DFT results

[r²SCAN+rVV10] LaKGeS4 (space group P2_1): absolute value of eQV_zz/h at the lanthanum nucleus = 37.2 MHz, highest zero-field quadrupole resonance frequency of the La nuclei = 7.59 MHz, EFG V_zz (Ge) = -3.01 ×10²¹ V/m², Ge quadrupolar asymmetry parameter η_Q = 0.51, absolute value of eQV_zz/h at the germanium nucleus = 14.3 MHz, highest zero-field quadrupole resonance frequency of the Ge nuclei = 2.33 MHz
[DFT-r2SCAN] Ga2Co6Zr3 (space group Im-3m): absolute value of eQV_zz/h at the cobalt nucleus = 14.7 MHz, highest zero-field quadrupole resonance frequency of the Co nuclei = 3.14 MHz, EFG V_zz (Ga) = 6.58 ×10²¹ V/m², Ga quadrupolar asymmetry parameter η_Q = 0.00, absolute value of eQV_zz/h at the gallium nucleus = 27.2 MHz, highest zero-field quadrupole resonance frequency of the Ga nuclei = 13.6 MHz
[DFT-r2SCAN] Ga2ZnNi5 (space group I4/mmm): absolute value of eQV_zz/h at the gallium nucleus = 5.73 MHz, highest zero-field quadrupole resonance frequency of the Ga nuclei = 2.86 MHz
[DFT-r2SCAN] Sc6As2P3S (space group C2/m): absolute value of eQV_zz/h at the sulfur nucleus = 1.34 MHz, highest zero-field quadrupole resonance frequency of the S nuclei = 0.674 MHz
[DFT-r2SCAN] Hf3NiRh2Al3 (space group P-62m): absolute value of eQV_zz/h at the nickel nucleus = 13.9 MHz, highest zero-field quadrupole resonance frequency of the Ni nuclei = 6.96 MHz, EFG V_zz (Rh) = 16.5 ×10²¹ V/m², Rh quadrupolar asymmetry parameter η_Q = 0.00, EFG V_zz (Al) = 1.05 ×10²¹ V/m², Al quadrupolar asymmetry parameter η_Q = 0.60
[DFT-r2SCAN] AgNi2CoN (space group P4/mmm): absolute value of eQV_zz/h at the nitrogen nucleus = 0.525 MHz, highest zero-field quadrupole resonance frequency of the N nuclei = 0.394 MHz
[DFT-r2SCAN] Ga4Pd3NiLa2 (space group P-4m2): absolute value of eQV_zz/h at the nickel nucleus = 7.24 MHz, highest zero-field quadrupole resonance frequency of the Ni nuclei = 3.62 MHz
[DFT-r2SCAN] Rh9Nb2Ti (space group P4/mmm): absolute value of eQV_zz/h at the niobium nucleus = 1.03 MHz, highest zero-field quadrupole resonance frequency of the Nb nuclei = 0.172 MHz
[DFT-r2SCAN] SnMgCuS4 (space group Imma): absolute value of eQV_zz/h at the magnesium nucleus = 1.22 MHz, highest zero-field quadrupole resonance frequency of the Mg nuclei = 0.332 MHz, EFG V_zz (Sn) = -6.68 ×10²¹ V/m², Sn quadrupolar asymmetry parameter η_Q = 0.18
[DFT-r2SCAN] RuCoMn2 (space group P4/mmm): absolute value of eQV_zz/h at the cobalt nucleus = 15.9 MHz, highest zero-field quadrupole resonance frequency of the Co nuclei = 3.41 MHz, EFG V_zz (Ru) = -0.91 ×10²¹ V/m², Ru quadrupolar asymmetry parameter η_Q = 0.00, absolute value of eQV_zz/h at the ruthenium nucleus = 10.1 MHz, highest zero-field quadrupole resonance frequency of the Ru nuclei = 3.04 MHz
[r²SCAN+rVV10] La4SbAs2S (space group Imma): absolute value of eQV_zz/h at the sulfur nucleus = 1.37 MHz, highest zero-field quadrupole resonance frequency of the S nuclei = 0.727 MHz
[r²SCAN+rVV10] CsICl4 (space group C2/c): absolute value of eQV_zz/h at the iodine nucleus = 2912 MHz, highest zero-field quadrupole resonance frequency of the I nuclei = 874 MHz
[r²SCAN+rVV10] RuInI6 (space group C2): absolute value of eQV_zz/h at the ruthenium nucleus = 180 MHz, highest zero-field quadrupole resonance frequency of the Ru nuclei = 54.1 MHz
[DFT-r2SCAN] CaK2P2O6 (space group C2/m): absolute value of eQV_zz/h at the calcium nucleus = 0.594 MHz, highest zero-field quadrupole resonance frequency of the Ca nuclei = 0.118 MHz, EFG V_zz (P) = -0.80 ×10²¹ V/m², P quadrupolar asymmetry parameter η_Q = 0.23
[DFT-r2SCAN] ScCaAs (space group P4/nmm): absolute value of eQV_zz/h at the scandium nucleus = 7.35 MHz, highest zero-field quadrupole resonance frequency of the Sc nuclei = 1.57 MHz, EFG V_zz (As) = 3.24 ×10²¹ V/m², As quadrupolar asymmetry parameter η_Q = 0.28, absolute value of eQV_zz/h at the arsenic nucleus = 24.3 MHz, highest zero-field quadrupole resonance frequency of the As nuclei = 12.3 MHz
[DFT-r2SCAN] HfCuKS3 (space group Cmcm): absolute value of eQV_zz/h at the copper nucleus = 3.08 MHz, highest zero-field quadrupole resonance frequency of the Cu nuclei = 1.59 MHz, EFG V_zz (Hf) = 7.19 ×10²¹ V/m², Hf quadrupolar asymmetry parameter η_Q = 0.14, absolute value of eQV_zz/h at the hafnium nucleus = 586 MHz, highest zero-field quadrupole resonance frequency of the Hf nuclei = 125 MHz